Simulation summary

Crystal, Symmetry, System, Method, Remark, Result
W4Se5Te3, "P3m1, No. 156", -1.2% isotropic strain within the (0001) plane, PBE+D3(BJ), -, hole effective mass (harmonic mean over directions) 1.301 m₀; strain energy per atom 4.144 meV per atom; mean in-plane stress σ∥ (positive = tensile) -2.575 GPa
β-trisilicon tetranitride, -, -, rSCAN, -, hole effective mass (harmonic mean over directions) 1.019 m₀
AlIn2YO6, "R3, No. 146", -0.8% axial strain in the [0001] direction, SCAN, -, hole effective mass (harmonic mean over directions) 1.966 m₀; strain energy per atom 0.577 meV per atom; uniaxial stress σ (positive in tension) -1.611 GPa
yttrium monoaluminate (YAlO3), "I4/mcm, No. 140", -, PBEsol, doubtful, hole effective mass (harmonic mean over directions) 0.972 m₀